Simulation summary

We ran DFT (PBEsol) on CaPd3ZnAl in P2/m and found that its bulk modulus is 113 GPa.
We ran r2SCAN meta-GGA on tetragonal HfPdAgSi₂ in I4̄m2 (at the lattice parameters of HfPdCuSi₂) and found that its mean distance to the nearest neighbour is 2.413 Å and its mean distance from the Ag site to its 8 nearest neighbours is 2.542 Å.
When orthorhombic Co₅Si in Cmmm is calculated with PET-OMat-S (machine-learned potential), the volume is 10.7 Å³/atom.
When Z-phase NbCrN is calculated with optB88-vdW, the theoretical band gap is 0.00 eV.
We ran HSE06 hybrid DFT on trigonal ordered ZnS₀.₅Te₀.₅ in P3m1 (+2.4% equibiaxial strain in (112̄0)) and found that its theoretical band gap is 0.88 eV. In experiments on unstrained ZnS0.5Te0.5 (alloy), the band gap is 2.36 eV.
When tetragonal BeZn₃S₄ in P4̄m2 is calculated with DFT-LDA (remark: doubtful: it includes the strain energy of another functional's geometry), the formation energy is -0.94 eV/atom.
When trigonal MnFe₂Hf₃Sb₆ in P3̄1m is calculated with DFT (PBEsol), the bulk modulus is 126 GPa.
When AgNO3 in R-3c (+1.5% shear strain between [0001] and [11-20]) is calculated with r2SCAN+D4, the theoretical smallest direct gap is 2.166 eV.
We ran r2SCAN meta-GGA on tetragonal Au₃BiSe₄ in I4̄2m and found that its density of states within about 0.4 eV of the Fermi level is 0.571 states/eV per atom and its highest zone-centre vibration of the computed cell is 167.7 cm⁻¹.
When monoclinic ordered Al₀.₅In₀.₅SiS₃ in Cm (+1.2% axial strain in the [100] direction) is calculated with r2SCAN+D3(BJ) (remark: without LO-TO splitting), the highest zone-center phonon is 584 cm-1.
We ran r2SCAN meta-GGA on KRbMg2Ag2Te4 in C222 and found that its highest zone-centre vibration of the computed cell is 252.2 cm⁻¹ and its energy of mixing from RbMgAgTe2 and KMgAgTe2 in the I-4m2 structure is 0.801 meV/atom.
When Cu3BiTe4 in C2/m is calculated with DFT-LDA, the density of states within about 0.2 eV of the Fermi level is 0.410 states/eV per atom.